{"compound": "NH₃ attack on a Si(OH)₂F-OSiH₃ cluster representing SiO₂ with Si–O bond rupture in aqueous medium", "system": "with 3 extra explicit water molecules and 1 M etchant, via an associative route", "method": "PBE0-D3(BJ)/SMD//B3LYP-D4", "remark": "this method missed its lab check", "ΔG of the reactant complex vs. separated reactants (25 °C) [kJ mol⁻¹]": 5.5, "Gibbs energy of activation Δ‡G for TS1 measured from the isolated reactants (formation of the Si-N bond, 25 °C) [kJ mol⁻¹]": 40.7, "relative free energy ΔG of the adduct IM1 at 25 °C (separated reactants taken as zero) [kJ mol⁻¹]": 17.1, "ΔG of TS2 vs. separated reactants (Si–O formation, 25 °C) [kJ mol⁻¹]": 64.6, "free energy of intermediate 2 (an adduct) with respect to the isolated reactants at 25 °C [kJ mol⁻¹]": 63.5, "relative free energy of TS3 (3 H transfers, 25 °C, isolated reactants = 0) [kJ mol⁻¹]": 91.9}
{"compound": "amorphous In-Zn-O with In:Zn = 5:1", "system": "In atom (bonded to 6 O at 2.05 to 2.38 Å), non-defective cell, melt-quench realization 1", "method": "HSE06 on r2SCAN geometries", "remark": "such values missed their lab check, which had only other elements; a learned potential made the glass", "indium-115 quadrupolar coupling C_Q [MHz]": -291}
{"compound": "beta-Si₃N₄", "system": "nearest-neighbor Mg_Si–V_N pair, charge state +1, at the N site with 3 Si neighbors at 1.73 Å", "method": "r²SCAN", "remark": "such values missed their lab check", "initial-state N 1s core-level shift ΔE_B with respect to the perfect crystal for the atom at 3.7 Å from the defect centre [eV]": 1.60}
{"compound": "amorphous In-Ga-Zn oxide (In:Ga:Zn = 5:1:3)", "system": "O atom (neighbours Ga at 1.83 Å (which has 4 O), In at 2.03 Å (5 O), In at 2.15 Å (6 O)), defect-free, quenched sample 3, 1 eV broadening, energy scale calibrated to ZnO's measured peak", "method": "r2SCAN with a full core hole", "remark": "such values missed their lab check; a learned potential made the glass", "O K-edge absorption threshold (taken at a cross-section of 0.25 Mb) [eV]": 532.04, "centroid energy of the O K-edge absorption spectrum between 528 and 548 eV [eV]": 538.70, "O K-edge XANES peak energy (peak 1 of 3) [eV]": 535.1, "position of the 2nd of 3 oxygen K-edge absorption peaks [eV]": 541.7, "photon energy at the 3rd of 3 O K-edge absorption maxima [eV]": 545.9}
{"compound": "pristine Mo(110)", "system": "reaction [C5H14NSi]* + Mo(MeCp)(CO)2(NO) → MeCp* + [C5H14NSi]Mo(CO)2(NO)* (Mo(MeCp)(CO)2(NO) = dicarbonyl(methylcyclopentadienyl)(nitrosyl)molybdenum) at a full inhibitor layer of (dimethylamino)trimethylsilane (bound by SiMe3(NMe2) → SiC5H14N* + ½ H2; 2.0 per nm²), 10 Pa gas pressure, 1.54 nm² cell", "method": "transition-state theory on r2SCAN+rVV10", "remark": "not checked against measurements; from a constrained structure, not a true saddle; the product can fall back, so it assumes a further step that takes 1 s; with estimated vibrations", "log10 of the net rate per site in s⁻¹ at 150 °C, ignoring competing reactions": -28.6, "log10 of the net rate per site in s⁻¹ at 250 °C, ignoring competing reactions": -26.6, "log10 of the net rate per site in s⁻¹ at 350 °C, ignoring competing reactions": -25.1}
{"compound": "F at the asymmetric 52.2° grain boundary (3 -4 0)/(2 -11 10) (Σ75) in fcc Cu", "system": "lowest arrangement found, 2.09 solute atoms per nm²", "method": "LAK + Landauer transport", "remark": "the same calculation in r2SCAN missed its lab check on pure metals' clean boundaries", "ASR (area-specific resistance) [fΩ m²]": 0.343, "R̄ [%]": 28.6, "conductance per area from the Landauer formula [×10¹⁵ S/m²]": 0.8329}
{"compound": "organosilicate glass (SiCOH) with CH3/Si = 1 (Si₂₂C₂₂O₃₃H₆₆ model)", "system": "reaction Si-CH3 + H2 → Si-H + CH4 of one molecule with one Si-CH3 bond, final state of the reaction at one representative bond, initial d(Si–C) = 1.84 Å, attacked Si bound to 3 O + 1 C, leaving C to 3 H + 1 Si, initial angles to the bond at C = 111°, 111°, 111°", "method": "r2SCAN+rVV10", "remark": "the glass is a bond-switching model", "distance of the molecule's attacking hydrogen atom from the attacked silicon atom [angstrom]": 1.47}
{"compound": "N on O's site in amorphous InGaZnO4", "system": "at an O site originally bonded to Ga at 1.84 Å, Ga at 1.88 Å, Zn at 2.03 Å", "method": "HSE06 (relaxed in HSE06)", "remark": "a learned potential made the glass; not checked against measurements, and a related check on crystals missed; one site in one model", "transition level ε(+1/0) measured down from the CBM [eV]": 0.88, "transition level ε(0/-1) measured down from the CBM [eV]": 0.97, "transition level ε(+1/-1) measured from the VBM [eV]": 1.70, "transition level ε(+1/0) measured from the VBM [eV]": 1.75, "transition level ε(0/-1) measured from the VBM [eV]": 1.66}
{"compound": "gas-phase dissociation Ti(NMe2)3 → Ti(NMe2)2 + NMe2", "method": "PBE0-D3(BJ)//ωB97X-D3(BJ)", "remark": "not checked against measurements", "energy required to break the bond at T = 0 K [eV]": 3.43}
{"compound": "gaseous AlCl3(OH2)⁻", "system": "doublet, in loosely held pieces, anion of: aquatrichloroaluminium", "method": "ωB97X-D3(BJ)", "minimum internuclear distance r_min(Al–Cl) [angstrom]": 2.164, "Al-O internuclear distance [angstrom]": 1.736}
{"compound": "amorphous Ga-Zn-O with Ga:Zn = 1:5", "system": "O atom (neighbours Zn at 1.88 Å (which has 2 O), Zn at 2.01 Å (3 O), Ga at 2.05 Å (5 O), Zn at 2.23 Å (4 O); 2.55 Å from the defect) at an O vacancy holding one H (charge 0; as H on metal; the missing O was bonded to 4 Zn; nearest metals Zn at 1.8 Å, Zn at 1.8 Å, Zn at 2.2 Å, Zn at 2.7 Å and Zn at 3.3 Å)", "method": "HSE06 on r2SCAN geometries", "remark": "not checked against measurements; a learned potential made the glass; it may ionize in a larger cell; this form is never the stable one in HSE06", "oxygen-17 isotropic hyperfine coupling (HFC) [MHz]": -60.7, "smallest-magnitude principal component of the oxygen-17 hyperfine interaction [MHz]": -49.3, "oxygen-17 principal hyperfine parameter A of intermediate magnitude [MHz]": -49.6, "largest-magnitude ¹⁷O A-tensor principal component [MHz]": -83.2}
{"compound": "bare monoclinic HfO2(-111)", "system": "top Hf atom (originally bonded to 6 O) carrying 1 dmae (the surface has 1 H on its O atoms; dmae = 2-dimethylaminoethoxide), 1.31 nm² cell", "method": "r2SCAN+rVV10", "Bader charge of the Hf atom [e]": 2.73, "Q_Bader(ligands, total) [e]": -0.65, "outward atomic displacement of Hf [angstrom]": 0.19, "smallest bond length linking the hafnium atom to the surface [angstrom]": 2.03, "residual coordination number of the Hf atom to the surface": 6}
{"compound": "NH₂-terminated α-cristobalite SiO₂(101) (4.9 NH₂/nm²)", "system": "band of the Si-N stretch of NH2 bonded to Si (mixed with the motion of the slab's own bonds; 3 modes per cell) at the reacting site before the step N-H* + Hf(NEtMe)4 → N-Hf(NEtMe)3* + HNEtMe, 1.6 nm² supercell", "method": "PBEsol", "remark": "not checked against measurements; one of several forms of this termination; rough, from few k-points", "IR band intensity per simulation cell (sum over both field directions parallel to the surface) [km/mol]": 75}
{"compound": "gas-phase dissociation Fe(dmbd)(CO)2 → Fe(CO)2 + dmbd", "system": "dmbd: 2,3-dimethylbutadiene", "method": "B2GP-PLYP-D3(BJ)//ωB97X-D3(BJ)", "remark": "not checked against measurements; a ground state's spin is unsure; spin-contaminated", "energy required to break the bond at T = 0 K [eV]": 1.55}
{"compound": "one Cu atom on free-standing pristine monolayer 1H-WSe2, at 2% biaxial tension", "method": "RPBE on r2SCAN+rVV10 geometries", "remark": "not checked against measurements", "E_b for penetration through the sheet, from the landing site [eV]": 1.85}
{"compound": "a free-standing (210) film of 7 cation layers cut from antipolar orthorhombic (Pbca) ZrO2", "system": "indexed on a 10.1 × 5.3 × 5.1 Å cell, bare", "method": "r2SCAN+rVV10", "remark": "not checked against measurements", "average cation Bader charge in cation layer 1 (counted from the surface with the higher vacuum level) [e]": 2.59, "average cation Bader charge in cation layer 2 (counted from the surface with the higher vacuum level) [e]": 2.66, "average cation Bader charge in cation layer 3 (counted from the surface with the higher vacuum level) [e]": 2.68, "average cation Bader charge in cation layer 4 (counted from the surface with the higher vacuum level) [e]": 2.68, "average cation Bader charge in cation layer 5 (counted from the surface with the higher vacuum level) [e]": 2.68, "average cation Bader charge in cation layer 6 (counted from the surface with the higher vacuum level) [e]": 2.66}
{"compound": "sapphire (Al₂O₃)", "system": "nearest-neighbor C_Al–Oᵢ pair, ground-state configuration in each charge state", "method": "HSE06", "remark": "not checked against measurements", "relaxation volume at charge -1, Fermi level at the top of the valence band [Å3]": 15.0, "relaxation volume in charge state -1 with the Fermi level at the conduction band minimum [Å3]": 6.8, "strain derivative of the defect formation energy, dE_f/dε, for biaxial tension in the (001) plane, q = -1, E_F at the VBM [meV/%]": -587, "strain derivative of the defect formation energy for uniaxial stress along [100] (tensile strain positive), charge state -1, E_F at the VBM, minimum over defect orientations [meV/%]": -250, "upper limit over orientations of the formation energy vs. tensile strain slope, uniaxial stress along [100], charge -1, Fermi energy at the valence band edge [meV/%]": -144}
{"compound": "a single Cu adatom on Ru(0001) with Cu in a quarter of its top layer", "method": "r2SCAN+rVV10", "remark": "the slab's magnetism may be an artefact; the added element's arrangement is assumed", "nearest Ru neighbor distance at the minimum-energy binding site [angstrom]": 2.50, "perpendicular height over the clean surface's highest atom, in the most favorable site [angstrom]": 1.79, "Bader charge at the lowest-energy site [e]": 0.06, "magnitude of the adatom's Hirshfeld magnetic moment (spin only) at the lowest-energy site [μB]": 0.00}
{"compound": "perovskite SrZrO3", "system": "(001) film at +3% biaxial strain, space group Pnma, pseudocubic axes a ≤ b, single domain at 0 K and fixed strain", "method": "LDA", "remark": "not checked against measurements", "lowest principal static dielectric constant": 29.7, "intermediate principal static dielectric constant": 49.6, "static dielectric constant ε_s (largest principal component)": 76.8}
{"compound": "the gas-phase ion-pair formation e⁻ + MoCp(CO) → MoCp⁻ + CO⁺ + e⁻", "method": "B2GP-PLYP-D3(BJ)//ωB97X-D3(BJ)", "remark": "not checked against measurements; a ground state's spin is unsure; spin-contaminated", "0 K thermochemical limit for the reaction [eV]": 15.59}
{"compound": "a-TiO₂ with a surface OH coverage of 4.1 per nm²", "system": "tricarbonyl(trimethylenemethane)ruthenium adsorbed on a full inhibitor layer of bis(dimethylamino)dimethylsilane (bound by SiMe2(NMe2)2 + H* → SiC4H12N* + C2H7N; 2.0 per nm²), 1.46 nm² surface unit cell", "method": "r2SCAN+rVV10", "remark": "one patch of a glass that a learned potential made", "interatomic distance of the closest molecule–inhibitor hydrogen–hydrogen pair [angstrom]": 2.21, "precursor Ru height above the top non-hydrogen atom of the undisturbed layer [angstrom]": 0.3, "net Bader charge of the adsorbed molecule [e]": -0.03}
{"compound": "attack of HCl in water that splits the Ga–N bond of [Ga(OH)₃–NH₂]⁻ (an anionic cluster modeling GaN in an alkaline environment)", "system": "via initial addition of the incoming ligand to the metal, 1 M etchant as a preformed complex, 3 added explicit waters", "method": "PBE0-D3(BJ)/SMD//B3LYP-D4", "remark": "this method missed its lab check; includes the metal's uptake of water; the metal may hold too few waters", "ΔG of the reactant complex vs. separated reactants (25 °C) [kJ mol⁻¹]": -107.1, "Gibbs energy of activation Δ‡G for TS1 measured from the isolated reactants (formation of the Ga-Cl bond, 25 °C) [kJ mol⁻¹]": -96.3, "G(intermediate) − G(separated reactants) at 25 °C (bond intact, new non-aqua ligand on the metal) [kJ mol⁻¹]": -100.1, "relative free energy of TS2 at 25 °C (Ga-N cleavage, separated reactants taken as zero) [kJ mol⁻¹]": -70.3, "ΔG_PC relative to isolated reactants (T = 25 °C) [kJ mol⁻¹]": -90.9}
{"compound": "otherwise H-covered 4H-SiC(000-1) with bilayer steps", "system": "reaction SiHCl3(g) → SiHCl2* + Cl* (dissociative adsorption) at two neighbouring atoms of a step's edge (bare Si and bare Si), 2.62 nm² cell", "method": "transition-state theory on RPBE//r2SCAN+rVV10", "remark": "r2SCAN+rVV10 missed its lab check on barriers; a lower path may exist; a spin crossing wasn't calculated; a structure isn't fully relaxed; its electronic state is in doubt", "log10 of the rate in s⁻¹ per unoccupied site for gas-phase reactant at 1 Torr crossing the barrier at 1100 °C": -0.1, "log10 of the rate in s⁻¹ per unoccupied site for gas-phase reactant at 1 Torr crossing the barrier at 1350 °C": 0.4, "log10 of the rate in s⁻¹ per unoccupied site for gas-phase reactant at 1 Torr crossing the barrier at 1600 °C": 0.7}
{"compound": "Si₂N₂O", "space_group": "Cmc2₁, #36", "system": "nearest-neighbor O_N–V_Si pair, net charge -3 e", "method": "r²SCAN", "Q_N (Bader, single atom at r = 2.7 Å from the defect centre) [e]": -2.22, "Q_Si (Bader, single atom at r = 2.9 Å from the defect centre) [e]": 3.10, "Q_N (Bader, single atom at r = 3.0 Å from the defect centre) [e]": -2.23, "Q_N (Bader, single atom at r = 3.2 Å from the defect centre) [e]": -2.22, "Q_O (Bader, single atom at r = 3.4 Å from the defect centre) [e]": -1.64, "Q_Si (Bader, single atom at r = 3.4 Å from the defect centre) [e]": 3.12}